DFT results

- 4-layer GaS stack with AbbA BccB AbbA BaaB stacking, site letters run upward through the stack, cations lowercase and anions uppercase: LDA (remark: not checked against measurements) vdW gap d_vdW between layers 1 and 2 from the bottom (atomic plane to atomic plane) 3.013 Å, vdW gap d_vdW between layers 2 and 3 from the bottom (atomic plane to atomic plane) 3.011 Å, vdW gap d_vdW between layers 3 and 4 from the bottom (atomic plane to atomic plane) 3.058 Å
- 6-layer stack of BN in Ab Bc Ca Ab Bc Ab stacking, site letters run upward through the stack, cations lowercase and anions uppercase: optB86b-vdW (remark: not checked against measurements) vdW gap d_vdW between layers 1 and 2 from the bottom (atomic plane to atomic plane) 3.259 Å, vdW gap d_vdW between layers 2 and 3 from the bottom (atomic plane to atomic plane) 3.250 Å, vdW gap d_vdW between layers 3 and 4 from the bottom (atomic plane to atomic plane) 3.249 Å, vdW gap d_vdW between layers 4 and 5 from the bottom (atomic plane to atomic plane) 3.249 Å, vdW gap d_vdW between layers 5 and 6 from the bottom (atomic plane to atomic plane) 3.258 Å
- 4-layer GaSe stack in AbbA BccB CaaC BccB stacking order, site letters run upward through the stack, cations lowercase and anions uppercase: LDA (remark: not checked against measurements) vdW gap d_vdW between layers 1 and 2 from the bottom (atomic plane to atomic plane) 3.098 Å, vdW gap d_vdW between layers 2 and 3 from the bottom (atomic plane to atomic plane) 3.096 Å, vdW gap d_vdW between layers 3 and 4 from the bottom (atomic plane to atomic plane) 3.096 Å